First-principles data

gas-phase reaction HfCpCl3 + SiF(OSiH3)3 → HfCl3F + Si(OSiH3)3(cyclo[CHCHCHCHCH]), second reactant: a molecular model of a fluoride; surface modeled: silica by transition-state theory with Eckart tunneling on r2SCAN-D4//ωB97X-D3(BJ) (remark: not checked against measurements) → log₁₀ of the rate coefficient in cm³ molecule⁻¹ s⁻¹ at 100 °C in the high-pressure limit -39.9, log₁₀ of the rate coefficient in cm³ molecule⁻¹ s⁻¹ at 200 °C in the high-pressure limit -35.1, log₁₀ of the rate coefficient in cm³ molecule⁻¹ s⁻¹ at 300 °C in the high-pressure limit -31.9, log₁₀ of the rate coefficient in cm³ molecule⁻¹ s⁻¹ at 400 °C in the high-pressure limit -29.7
gas-phase reaction Ru(C2H5)Cp(CO)2 + C6H5OH → Ru(OC6H5)(C2H5)(CO)2 + CpH, second reactant: a molecular model of a phenolic hydroxyl; surface modeled: an oxidised carbon mask, or a resist by transition-state theory with Eckart tunneling on PW6B95-D3(BJ)//ωB97X-D3(BJ) (remark: not checked against measurements; part of the path wasn't followed, so the barrier may be higher) → log₁₀ of the rate coefficient in cm³ molecule⁻¹ s⁻¹ at 100 °C in the high-pressure limit -32.5, log₁₀ of the rate coefficient in cm³ molecule⁻¹ s⁻¹ at 200 °C in the high-pressure limit -29.1, log₁₀ of the rate coefficient in cm³ molecule⁻¹ s⁻¹ at 300 °C in the high-pressure limit -26.8, log₁₀ of the rate coefficient in cm³ molecule⁻¹ s⁻¹ at 400 °C in the high-pressure limit -25.2
the gas-phase reaction Si(CH3)3(OCH3) + SiH(OSiH3)3 → SiH(CH3)3 + Si(OCH3)(OSiH3)3, second reactant: a molecular model of a hydride; surface modeled: silica by transition-state theory with Eckart tunneling on PW6B95-D3(BJ)//ωB97X-D3(BJ) (remark: not checked against measurements) → log₁₀ of the rate coefficient in cm³ molecule⁻¹ s⁻¹ at 100 °C in the high-pressure limit -31.1, log₁₀ of the rate coefficient in cm³ molecule⁻¹ s⁻¹ at 200 °C in the high-pressure limit -28.0, log₁₀ of the rate coefficient in cm³ molecule⁻¹ s⁻¹ at 300 °C in the high-pressure limit -26.0, log₁₀ of the rate coefficient in cm³ molecule⁻¹ s⁻¹ at 400 °C in the high-pressure limit -24.6
the gas-phase protolysis SiBr4 + N2H4 → SiBr3NHNH2 + HBr by transition-state theory with Eckart tunneling on PW6B95-D3(BJ)//ωB97X-D3(BJ) (remark: the same calculation in ωB97M-V missed its lab check on rates) → log₁₀ of the rate coefficient in cm³ molecule⁻¹ s⁻¹ at 100 °C in the high-pressure limit -19.9, log₁₀ of the rate coefficient in cm³ molecule⁻¹ s⁻¹ at 200 °C in the high-pressure limit -18.7, log₁₀ of the rate coefficient in cm³ molecule⁻¹ s⁻¹ at 300 °C in the high-pressure limit -17.9, log₁₀ of the rate coefficient in cm³ molecule⁻¹ s⁻¹ at 400 °C in the high-pressure limit -17.4
BBr3 + N2H4 → BBr2NHNH2 + HBr (gas-phase protonolysis) by transition-state theory with Eckart tunneling on PBE0-D3(BJ)//ωB97X-D3(BJ) (remark: the same calculation in ωB97M-V missed its lab check on rates; overstated, as the saddle lies below the reactants) → log₁₀ of the rate coefficient in cm³ molecule⁻¹ s⁻¹ at 100 °C in the high-pressure limit -10.7, log₁₀ of the rate coefficient in cm³ molecule⁻¹ s⁻¹ at 200 °C in the high-pressure limit -11.4, log₁₀ of the rate coefficient in cm³ molecule⁻¹ s⁻¹ at 300 °C in the high-pressure limit -11.9, log₁₀ of the rate coefficient in cm³ molecule⁻¹ s⁻¹ at 400 °C in the high-pressure limit -12.2
silyl-transfer reaction Si(CH3)4 + SiH4 → CH3Si(CH3)2SiH3 + CH4 in the gas phase by transition-state theory with Eckart tunneling on PBE0-D3(BJ)//ωB97X-D3(BJ) (remark: not checked against measurements) → log₁₀ of the rate coefficient in cm³ molecule⁻¹ s⁻¹ at 100 °C in the high-pressure limit -54.3, log₁₀ of the rate coefficient in cm³ molecule⁻¹ s⁻¹ at 200 °C in the high-pressure limit -45.4, log₁₀ of the rate coefficient in cm³ molecule⁻¹ s⁻¹ at 300 °C in the high-pressure limit -39.6, log₁₀ of the rate coefficient in cm³ molecule⁻¹ s⁻¹ at 400 °C in the high-pressure limit -35.4
silyl-transfer reaction CuCl + SiH4 → Cu(SiH3) + HCl in the gas phase by transition-state theory with Eckart tunneling on CCSD(T)//ωB97X-D3(BJ) (remark: not checked against measurements; its basis overbinds saddles with such heavy atoms, so the barrier is probably too low) → log₁₀ of the rate coefficient in cm³ molecule⁻¹ s⁻¹ at 100 °C in the high-pressure limit -23.3, log₁₀ of the rate coefficient in cm³ molecule⁻¹ s⁻¹ at 200 °C in the high-pressure limit -20.8, log₁₀ of the rate coefficient in cm³ molecule⁻¹ s⁻¹ at 300 °C in the high-pressure limit -19.2, log₁₀ of the rate coefficient in cm³ molecule⁻¹ s⁻¹ at 400 °C in the high-pressure limit -18.0
gas-phase oxidative-addition pathway from RhCl(CO)2 + HI to RhHClI(CO)2 by transition-state theory with Eckart tunneling on ωB97M-V//ωB97X-D3(BJ) (remark: this method missed its lab check on rates; in ωB97M-V at 300 °C it's limited by collisions, so only an upper bound; overstated, as the saddle lies below the reactants; may be far slower at low pressure) → log₁₀ of the rate coefficient in cm³ molecule⁻¹ s⁻¹ at 100 °C in the high-pressure limit -9.6, log₁₀ of the rate coefficient in cm³ molecule⁻¹ s⁻¹ at 200 °C in the high-pressure limit -9.6, log₁₀ of the rate coefficient in cm³ molecule⁻¹ s⁻¹ at 300 °C in the high-pressure limit -9.6, log₁₀ of the rate coefficient in cm³ molecule⁻¹ s⁻¹ at 400 °C in the high-pressure limit -9.7
gas-phase addition MoO2(acac)2 + SiH4 → MoH(O)(SiH3O)(acac)2, acac: acetylacetonate by transition-state theory with Eckart tunneling on ωB97M-V//ωB97X-D3(BJ) (remark: not checked against measurements; may be far slower at low pressure) → log₁₀ of the rate coefficient in cm³ molecule⁻¹ s⁻¹ at 100 °C in the high-pressure limit -31.9, log₁₀ of the rate coefficient in cm³ molecule⁻¹ s⁻¹ at 200 °C in the high-pressure limit -28.1, log₁₀ of the rate coefficient in cm³ molecule⁻¹ s⁻¹ at 300 °C in the high-pressure limit -25.6, log₁₀ of the rate coefficient in cm³ molecule⁻¹ s⁻¹ at 400 °C in the high-pressure limit -23.8
homogeneous gas reaction WOCl4 + CH3OH → W(CH3O)(OH)Cl4 (addition route) by transition-state theory with Eckart tunneling on PBE0-D3(BJ)//ωB97X-D3(BJ) (ωB97X-V for some structures) (remark: not checked against measurements; may be far slower at low pressure) → log₁₀ of the rate coefficient in cm³ molecule⁻¹ s⁻¹ at 100 °C in the high-pressure limit -22.2, log₁₀ of the rate coefficient in cm³ molecule⁻¹ s⁻¹ at 200 °C in the high-pressure limit -20.7, log₁₀ of the rate coefficient in cm³ molecule⁻¹ s⁻¹ at 300 °C in the high-pressure limit -19.6, log₁₀ of the rate coefficient in cm³ molecule⁻¹ s⁻¹ at 400 °C in the high-pressure limit -18.8
gas-phase oxidative-addition pathway from CuCl + HI to CuHClI by transition-state theory with Eckart tunneling on CCSD(T)//ωB97X-D3(BJ) (remark: the same calculation in ωB97M-V missed its lab check on rates; needs a change of spin, so may be far slower; may be far slower at low pressure; a path in another spin may be far faster; its basis overbinds saddles with such heavy atoms, so the barrier is probably too low) → log10 of the triplet-channel high-pressure limiting rate coefficient in cm³ molecule⁻¹ s⁻¹ at 100 °C -43.9, log10 of the triplet-channel high-pressure limiting rate coefficient in cm³ molecule⁻¹ s⁻¹ at 200 °C -37.0, log10 of the triplet-channel high-pressure limiting rate coefficient in cm³ molecule⁻¹ s⁻¹ at 300 °C -32.4, log10 of the triplet-channel high-pressure limiting rate coefficient in cm³ molecule⁻¹ s⁻¹ at 400 °C -29.2
protolysis reaction MoCl4(g) + (CH3)2NNH2(g) → Mo(CH3N(CH3)NH)Cl3(g) + HCl(g) by transition-state theory with Eckart tunneling on PW6B95-D3(BJ)//ωB97X-D3(BJ) (remark: the same calculation in ωB97M-V missed its lab check on rates; overstated, as the saddle lies below the reactants) → log₁₀ of the rate coefficient in cm³ molecule⁻¹ s⁻¹ at 100 °C in the high-pressure limit -12.1, log₁₀ of the rate coefficient in cm³ molecule⁻¹ s⁻¹ at 200 °C in the high-pressure limit -12.7, log₁₀ of the rate coefficient in cm³ molecule⁻¹ s⁻¹ at 300 °C in the high-pressure limit -13.1, log₁₀ of the rate coefficient in cm³ molecule⁻¹ s⁻¹ at 400 °C in the high-pressure limit -13.3
the gas-phase abstraction WCl5 + CH3 → WCl4 + CH3Cl by transition-state theory with Eckart tunneling on PBE0-D3(BJ)//ωB97X-D3(BJ) (remark: not checked against measurements; strong spin-orbit coupling is left out) → log₁₀ of the rate coefficient in cm³ molecule⁻¹ s⁻¹ at 100 °C in the high-pressure limit -11.9, log₁₀ of the rate coefficient in cm³ molecule⁻¹ s⁻¹ at 200 °C in the high-pressure limit -11.9, log₁₀ of the rate coefficient in cm³ molecule⁻¹ s⁻¹ at 300 °C in the high-pressure limit -11.9, log₁₀ of the rate coefficient in cm³ molecule⁻¹ s⁻¹ at 400 °C in the high-pressure limit -11.9
gas-phase reaction MoO2Br2 + cyclo[NHSiH2NHSiH2] → MoO(cyclo[NSiH2NHSiH2])(OH)Br2, second reactant: a molecular model of a silazane ring of two Si; surface modeled: silicon nitride by transition-state theory with Eckart tunneling on ωB97M-V//ωB97X-D3(BJ) (remark: not checked against measurements; a structure keeps a stray imaginary mode) → log₁₀ of the rate coefficient in cm³ molecule⁻¹ s⁻¹ at 100 °C in the high-pressure limit -29.2, log₁₀ of the rate coefficient in cm³ molecule⁻¹ s⁻¹ at 200 °C in the high-pressure limit -26.4, log₁₀ of the rate coefficient in cm³ molecule⁻¹ s⁻¹ at 300 °C in the high-pressure limit -24.5, log₁₀ of the rate coefficient in cm³ molecule⁻¹ s⁻¹ at 400 °C in the high-pressure limit -23.1
gas-phase oxidative-addition pathway from NiCl2 + Si2H6 to Ni(SiH3)2Cl2 by transition-state theory with Eckart tunneling on PBE0-D3(BJ)//ωB97X-D3(BJ) (remark: the same calculation in ωB97M-V missed its lab check on rates; spin-contaminated; part of the path wasn't followed, so the barrier may be higher; needs a change of spin, so may be far slower; may be far slower at low pressure; a path in another spin may be far faster) → log10 of the singlet-channel high-pressure limiting rate coefficient in cm³ molecule⁻¹ s⁻¹ at 100 °C -16.4, log10 of the singlet-channel high-pressure limiting rate coefficient in cm³ molecule⁻¹ s⁻¹ at 200 °C -15.9, log10 of the singlet-channel high-pressure limiting rate coefficient in cm³ molecule⁻¹ s⁻¹ at 300 °C -15.5, log10 of the singlet-channel high-pressure limiting rate coefficient in cm³ molecule⁻¹ s⁻¹ at 400 °C -15.3
gas-phase protolysis MoOCl4 + HN(CH3)2 → MoO(N(CH3)2)Cl3 + HCl by transition-state theory with Eckart tunneling on r2SCAN-D4//ωB97X-D3(BJ) (remark: the same calculation in ωB97M-V missed its lab check on rates) → log₁₀ of the rate coefficient in cm³ molecule⁻¹ s⁻¹ at 100 °C in the high-pressure limit -16.8, log₁₀ of the rate coefficient in cm³ molecule⁻¹ s⁻¹ at 200 °C in the high-pressure limit -16.4, log₁₀ of the rate coefficient in cm³ molecule⁻¹ s⁻¹ at 300 °C in the high-pressure limit -16.0, log₁₀ of the rate coefficient in cm³ molecule⁻¹ s⁻¹ at 400 °C in the high-pressure limit -15.8
gas-phase reaction Ru(dmpd)2 + Si(OH)4 → Ru(OSi(OH)3)(dmpd) + Hdmpd, second reactant: a molecular model of a silanol, in a model with no Si-H; surface modeled: silica; Hdmpd: 2,4-dimethyl-1,3-pentadiene, dmpd: 2,4-dimethylpentadienyl by transition-state theory with Eckart tunneling on PW6B95-D3(BJ)//ωB97X-D3(BJ) (remark: not checked against measurements; part of the path wasn't followed, so the barrier may be higher) → log₁₀ of the rate coefficient in cm³ molecule⁻¹ s⁻¹ at 100 °C in the high-pressure limit -23.7, log₁₀ of the rate coefficient in cm³ molecule⁻¹ s⁻¹ at 200 °C in the high-pressure limit -22.0, log₁₀ of the rate coefficient in cm³ molecule⁻¹ s⁻¹ at 300 °C in the high-pressure limit -20.9, log₁₀ of the rate coefficient in cm³ molecule⁻¹ s⁻¹ at 400 °C in the high-pressure limit -20.1
gas-phase ligand exchange InCp + Al(CH3)3 → In(CH3) + Al(CH3)2Cp by transition-state theory with Eckart tunneling on PW6B95-D3(BJ)//ωB97X-D3(BJ) (remark: not checked against measurements; a lower saddle may exist) → log₁₀ of the rate coefficient in cm³ molecule⁻¹ s⁻¹ at 100 °C in the high-pressure limit -26.4, log₁₀ of the rate coefficient in cm³ molecule⁻¹ s⁻¹ at 200 °C in the high-pressure limit -23.8, log₁₀ of the rate coefficient in cm³ molecule⁻¹ s⁻¹ at 300 °C in the high-pressure limit -22.1, log₁₀ of the rate coefficient in cm³ molecule⁻¹ s⁻¹ at 400 °C in the high-pressure limit -20.9
gas-phase oxidative addition NbCp(CO)3 + Si2H6 → Nb(SiH3)2Cp(CO)3 by transition-state theory with Eckart tunneling on PW6B95-D3(BJ)//ωB97X-D3(BJ) (remark: the same calculation in ωB97M-V missed its lab check on rates; overstated, as the saddle lies below the reactants; may be far slower at low pressure) → log₁₀ of the rate coefficient in cm³ molecule⁻¹ s⁻¹ at 100 °C in the high-pressure limit -11.1, log₁₀ of the rate coefficient in cm³ molecule⁻¹ s⁻¹ at 200 °C in the high-pressure limit -12.0, log₁₀ of the rate coefficient in cm³ molecule⁻¹ s⁻¹ at 300 °C in the high-pressure limit -12.5, log₁₀ of the rate coefficient in cm³ molecule⁻¹ s⁻¹ at 400 °C in the high-pressure limit -12.9
bimolecular gas-phase exchange Rh(CH2CHCH2)(CO)2 + Si2H6 → RhH(CO)2 + CH2CHCH2SiH2SiH3 by transition-state theory with Eckart tunneling on ωB97M-V//ωB97X-D3(BJ) (remark: not checked against measurements; a lower saddle may exist) → log₁₀ of the rate coefficient in cm³ molecule⁻¹ s⁻¹ at 100 °C in the high-pressure limit -22.9, log₁₀ of the rate coefficient in cm³ molecule⁻¹ s⁻¹ at 200 °C in the high-pressure limit -20.9, log₁₀ of the rate coefficient in cm³ molecule⁻¹ s⁻¹ at 300 °C in the high-pressure limit -19.9, log₁₀ of the rate coefficient in cm³ molecule⁻¹ s⁻¹ at 400 °C in the high-pressure limit -19.1
the gas-phase reaction Hf(MeCp)2(CH3)2 + cyclo[NHSiH2NHSiH2] → Hf(cyclo[NSiH2NHSiH2])(MeCp)2(CH3) + CH4, second reactant: a molecular model of a silazane ring of two Si; surface modeled: silicon nitride by transition-state theory with Eckart tunneling on ωB97M-V//ωB97X-D3(BJ) (remark: not checked against measurements; a structure keeps a stray imaginary mode) → log₁₀ of the rate coefficient in cm³ molecule⁻¹ s⁻¹ at 100 °C in the high-pressure limit -23.7, log₁₀ of the rate coefficient in cm³ molecule⁻¹ s⁻¹ at 200 °C in the high-pressure limit -22.3, log₁₀ of the rate coefficient in cm³ molecule⁻¹ s⁻¹ at 300 °C in the high-pressure limit -21.4, log₁₀ of the rate coefficient in cm³ molecule⁻¹ s⁻¹ at 400 °C in the high-pressure limit -20.7
the gas-phase reaction H2O + cyclo[NHSiH2NHSiH2] → NH2SiH2NHSiH2OH, second reactant: a molecular model of a silazane ring of two Si; surface modeled: silicon nitride by transition-state theory with Eckart tunneling on CCSD(T)//ωB97X-D3(BJ) (remark: not checked against measurements; a structure keeps a stray imaginary mode) → log₁₀ of the rate coefficient in cm³ molecule⁻¹ s⁻¹ at 100 °C in the high-pressure limit -22.0, log₁₀ of the rate coefficient in cm³ molecule⁻¹ s⁻¹ at 200 °C in the high-pressure limit -20.2, log₁₀ of the rate coefficient in cm³ molecule⁻¹ s⁻¹ at 300 °C in the high-pressure limit -19.1, log₁₀ of the rate coefficient in cm³ molecule⁻¹ s⁻¹ at 400 °C in the high-pressure limit -18.2
the gas-phase silylation MoOCl4 + Si2Cl6 → MoO(SiCl3)Cl3 + SiCl4 by transition-state theory with Eckart tunneling on ωB97M-V//ωB97X-D3(BJ) (remark: not checked against measurements) → log₁₀ of the rate coefficient in cm³ molecule⁻¹ s⁻¹ at 100 °C in the high-pressure limit -42.5, log₁₀ of the rate coefficient in cm³ molecule⁻¹ s⁻¹ at 200 °C in the high-pressure limit -36.9, log₁₀ of the rate coefficient in cm³ molecule⁻¹ s⁻¹ at 300 °C in the high-pressure limit -33.2, log₁₀ of the rate coefficient in cm³ molecule⁻¹ s⁻¹ at 400 °C in the high-pressure limit -30.5
gas-phase oxidative addition Rh(acac)(cod) + HI → RhH(acac)(cod)I, acac: acetylacetonate, cod: 1,5-cyclooctadiene by transition-state theory with Eckart tunneling on ωB97M-V//ωB97X-D3(BJ) (remark: this method missed its lab check on rates; may be far slower at low pressure) → log₁₀ of the rate coefficient in cm³ molecule⁻¹ s⁻¹ at 100 °C in the high-pressure limit -16.6, log₁₀ of the rate coefficient in cm³ molecule⁻¹ s⁻¹ at 200 °C in the high-pressure limit -16.1, log₁₀ of the rate coefficient in cm³ molecule⁻¹ s⁻¹ at 300 °C in the high-pressure limit -15.7, log₁₀ of the rate coefficient in cm³ molecule⁻¹ s⁻¹ at 400 °C in the high-pressure limit -15.4